First-principles data

Ga3GeSbSiSe3 (space group P2_1, No. 4) / r²SCANh / mean atomic volume 25 Å³/atom
Mn7Sb2S10 (space group C2/m) / r²SCAN+rVV10 / shear elastic modulus 30 GPa / tensile modulus 75 GPa